DFT results

Ge2BiAsTe5 (space group P3m1), P3m1 ordering, 10% unlike pairs | HSEsol (remark: doubtful: it includes the strain energy of another functional's geometry) | energy relative to the P3m1 order with 20% unlike pairs 17.83 meV/atom
BiSb6 (space group C2/m) | LDA | volume 29.0 Å³ per atom
SnSiO4 (space group F-43m) | AM05 | bulk modulus 103 GPa
chalcopyrite zinc tin phosphide, uniaxial strain ε = -1.5% along [001] | PBE0@PBE | computed band gap 2.30 eV [experimental value: unstrained ZnSnP2 (I-42d): band gap = 1.66 eV (298 K, direct)]